First-principles data

We ran MACE-MPA-0 (machine-learned potential) on intermetallic Ti₃MoRh₂ in P3̄m1 and found that its elastic constant C44 is 80.49 GPa, its Poisson's ratio (Hill average) is 0.349, its longitudinal speed of sound in a polycrystal is 6.114 km/s, its transverse speed of sound in a polycrystal is 2.943 km/s and its elastic Debye temperature is 398.7 K.
When Ga₃AlSbAs₃ in P3m1 is calculated with GFN1-xTB (tight binding), the elastic constant C44 is 20.07 GPa, the Poisson's ratio (Hill average) is 0.305, the Vickers hardness (empirical estimate) is 3.903 GPa, the longitudinal speed of sound in a polycrystal is 4.332 km/s, the transverse speed of sound in a polycrystal is 2.294 km/s and the elastic Debye temperature is 262.4 K.
When intermetallic FePd₃ in I4/mmm is calculated with EAM (force field), the elastic constant C44 is 83.84 GPa, the Poisson's ratio (Hill average) is 0.371, the longitudinal speed of sound in a polycrystal is 4.954 km/s, the transverse speed of sound in a polycrystal is 2.242 km/s and the elastic Debye temperature is 312.2 K.
When Mg2CdHgTe4 in I-4 is calculated with PET-OMat-S (machine-learned potential), the elastic constant C44 is 16.99 GPa, the Poisson's ratio (Hill average) is 0.350, the longitudinal speed of sound in a polycrystal is 3.173 km/s, the transverse speed of sound in a polycrystal is 1.522 km/s and the elastic Debye temperature is 155.0 K.
We ran SevenNet-l3i5 (machine-learned potential) on Ti7Nb6 in R-3m and found that its elastic constant C44 is 9.85 GPa, its Poisson's ratio (Hill average) is 0.430, its longitudinal speed of sound in a polycrystal is 4.713 km/s, its transverse speed of sound in a polycrystal is 1.646 km/s and its elastic Debye temperature is 211.8 K.
We ran rVV10 on intermetallic TiFe₂Sn in P4/mmm and found that its elastic constant C44 is 109.0 GPa, its Poisson's ratio (Hill average) is 0.260, its longitudinal speed of sound in a polycrystal is 6.189 km/s, its transverse speed of sound in a polycrystal is 3.527 km/s and its elastic Debye temperature is 483.6 K.
We ran PET-OMAD-S (machine-learned potential) on intermetallic PdAgSn₄ in P4/mmm and found that its elastic constant C44 is 5.96 GPa, its Poisson's ratio (Hill average) is 0.441, its longitudinal speed of sound in a polycrystal is 3.176 km/s, its transverse speed of sound in a polycrystal is 1.035 km/s and its elastic Debye temperature is 122.4 K.
When Cd₅Se₄Te in I4/mmm is calculated with MACE-MPA-0 (machine-learned potential), the elastic constant C44 is 21.39 GPa, the Poisson's ratio (Hill average) is 0.299, the longitudinal speed of sound in a polycrystal is 3.449 km/s, the transverse speed of sound in a polycrystal is 1.845 km/s and the elastic Debye temperature is 210.3 K.